When a neutral In vacancy (site 1 of 3) in ordered In₁.₅Ga₀.₅O₃ (space group R3) (cell size N_atoms = 40) is calculated with PBE, the mean radial displacement of the defect's first coordination shell (positive outward) is 0.163 Å and the maximum host-atom displacement is 0.212 Å.

When WMo₂Si₆ (space group C222) is calculated with PET-OMat-S (machine-learned potential), the bulk modulus is 203 GPa.

When the BaMgGe (100) surface (space group P4/nmm) (4.6 Å slab) is calculated with PBEsol, the calculated minimum vertical band gap is 0.357 eV.

We ran PBEsol on the RuNi (112̄0) surface (space group R3̄m) (7.8 Å slab) and found that its density of electronic states g(E) within roughly 0.2 eV on either side of the Fermi level is 1.807 states/eV per atom.